DFT results

NbSc₃ in I4/mmm, No. 139 | r²SCAN | resistivity–mean free path product along the worst axis: 28.9 ×10⁻¹⁶ Ω m²
Cu₃NiHf₂ in P4mm, No. 99 | r²SCAN | resistivity–mean free path product along the worst axis: 64.6 ×10⁻¹⁶ Ω m² | spin polarization of the current: -22 %
PtIr₄V₅ in P4/mmm, No. 123 | r²SCAN | resistivity–mean free path product along the worst axis: 13.9 ×10⁻¹⁶ Ω m²
Eu₂VO₈S in I4̄m2, No. 119 | r²SCAN | resistivity–mean free path product along the worst axis: 490 ×10⁻¹⁶ Ω m²
Ag₂Pd₅Cr in I4/mmm, No. 139 | r²SCAN | resistivity–mean free path product along the worst axis: 20.0 ×10⁻¹⁶ Ω m²
Ga₄In₃MgSr₂ in P4̄m2, No. 115 | r²SCAN | resistivity–mean free path product along the worst axis: 63.9 ×10⁻¹⁶ Ω m²
Y4AgZn3 in R-3m | r²SCAN | resistivity–mean free path product along the worst axis: 18.3 ×10⁻¹⁶ Ω m²
In₃RuLa₈ in P6₃mc, No. 186 | r²SCAN | resistivity–mean free path product along the worst axis: 66.9 ×10⁻¹⁶ Ω m²